DFT results

| formula | symmetry | method | result |
|---|---|---|---|
| Pb$_3$HgRu$_4$O$_{14}$ (lead mercury ruthenium oxide) | R$\bar{3}$m | PBEsol | density ρ 8.95 g/cm^3; Fermi-level density of states 0.61 per eV per atom |
| Hg$_2$Ni$_3$O$_8$ (mercury nickel oxide) | C2/m | r2SCAN+U | density ρ 8.10 g/cm^3; formation energy with respect to competing phases 94 meV atom⁻¹ |
| Li$_{24}$Hf$_{12}$AsN$_{23}$ | R3 | r²SCAN | density ρ 7.31 g/cm^3; formation energy with respect to competing phases 67 meV atom⁻¹; E$_{coh}$ 5.08 eV per atom |
| Tc$_3$P (technetium phosphide) | C2/m | r²SCAN | density ρ 10.16 g/cm^3; E$_{coh}$ 5.89 eV per atom; Fermi-level density of states 0.59 per eV per atom |